Calculations on MgTa₂S₆ in C2/m, monoclinic with r2SCAN yield a formation energy per atom of -1.05 eV/atom. With BEEF-vdW, we obtain for LuTaO₄ in P2/c, monoclinic a formation energy per atom of -3.29 eV/atom. With LDA, we obtain for LiNaMoO4 in I-4 a formation energy per atom of -2.32 eV/atom. Calculations on K₂PbHfTe₄ in P2/m, monoclinic with AM05 yield a formation energy per atom of -0.85 eV/atom. With SCAN, we obtain for Mg3HgTe4 in Cmmm (remark: doubtful: it includes the strain energy of another functional's geometry) a formation energy per atom of -0.64 eV/atom. Calculations on Sc₂MgSe₄ in R3m, rhombohedral with r2SCAN+D3(BJ)-ATM yield a formation energy per atom of -1.68 eV/atom. With LDA, we obtain for HgZn3SeTe3 in R3m (remark: doubtful: it includes the strain energy of another functional's geometry) a formation energy per atom of -0.34 eV/atom. Calculations on RuPtGaAl in F4̄3m, cubic with vdW-DF yield a formation energy per atom of -0.57 eV/atom. Calculations on Pb7Si in P-43m with r2SCAN yield a formation energy per atom of 0.25 eV/atom. With PBEsol, we obtain for LaAuZn₂ in R3m, rhombohedral a formation energy per atom of -0.43 eV/atom. With MACE-MPA-0 (machine-learned potential), we obtain for Rb₂BiIO₆ in Fm3̄m, cubic a formation energy per atom of -1.20 eV/atom. With PBEsol, we obtain for Al₂CO in I4̄2d, tetragonal a formation energy per atom of -1.25 eV/atom.